First-principles data

Q: What does r²SCAN give for Cd2ZnO3 [Imm2]?
A: The B0 is 119 GPa.

Q: What does r²SCAN give for BiInSeS2 [P2_1/m]?
A: The B0 is 30 GPa.

Q: What does r²SCAN give for ZnCo2O3(O2) [C2/m]?
A: The B0 is 129 GPa.

Task: estimate the r²SCAN result for VNi [P4/mmm].
Answer: B0 225 GPa

Q: What does r2SCAN+rVV10 give for alpha-copper metavanadate [P-1]?
A: The B0 is 97 GPa.

Q: What does r²SCAN give for C15b Laves phase MgCu4Sn?
A: The B0 is 116 GPa.

Q: What does r2SCAN+U give for Ca2MnTaO6 [P2_1/m]?
A: The B0 is 160 GPa.

Q: What does r2SCAN+rVV10 give for cubic perovskite cesium tin chloride?
A: The B0 is 27 GPa.

Q: What does r2SCAN+U give for Al3CrO6 [R3]?
A: The B0 is 250 GPa.

Task: estimate the r2SCAN+rVV10 result for AgSn3Te4 [Pm-3m].
Answer: B0 51 GPa

Q: What does r²SCAN give for RbScTe2 [R-3m]?
A: The B0 is 33 GPa.

Task: estimate the r²SCAN result for MnRuAl2 [P4/mmm].
Answer: B0 165 GPa

Q: What does r²SCAN give for aluminum selenide (Al2Se3) [Cc]?
A: The B0 is 35 GPa.

Q: What does r²SCAN give for CuMn2S4 [Fd-3m]?
A: The B0 is 88 GPa.

Q: What does r²SCAN give for FeCo4Al3 [P4/mmm]?
A: The B0 is 192 GPa.

Task: estimate the r²SCAN result for Al2SnO4 [Ama2].
Answer: B0 65 GPa

Task: estimate the r²SCAN result for Mg2Pt [I4/mcm].
Answer: B0 76 GPa

Task: estimate the r²SCAN result for neptunium dioxide (NpO2) [Fm-3m].
Answer: B0 212 GPa
Measurements on it find a bulk modulus of 200 GPa.

Q: What does r2SCAN+rVV10 give for LiHC2O2 [P2_1/c]?
A: The B0 is 22 GPa.

Task: estimate the r²SCAN result for Fe5Si [P-3m1].
Answer: B0 177 GPa

Task: estimate the r²SCAN result for Ra2NF [R-3m].
Answer: B0 47 GPa

Q: What does r²SCAN give for SrCuBi [P6_3/mmc]?
A: The B0 is 46 GPa.

Task: estimate the r²SCAN result for Ga2GeO5 [Pnnm].
Answer: B0 132 GPa

Q: What does r²SCAN give for GaSiO3 [P-31m]?
A: The B0 is 158 GPa.

Q: What does r2SCAN+rVV10 give for Sc3InS6 [I41/amd]?
A: The B0 is 62 GPa.

Task: estimate the r²SCAN result for ThHg2Sn [P4/mmm].
Answer: B0 74 GPa

Task: estimate the r²SCAN result for Hf2NiAl8 [P4/mmm].
Answer: B0 117 GPa

Q: What does r²SCAN give for MgSn2O5 [Cmcm]?
A: The B0 is 153 GPa.

Q: What does r²SCAN give for ScZr3N [Pm-3m]?
A: The B0 is 128 GPa.

Q: What does r²SCAN give for KNb4O5F [P4/mmm]?
A: The B0 is 161 GPa.

Task: estimate the r²SCAN result for Co4Zn3 [I4/mmm].
Answer: B0 150 GPa

Q: What does r²SCAN give for NiAs-type titanium monoantimonide (no spin)?
A: The B0 is 97 GPa.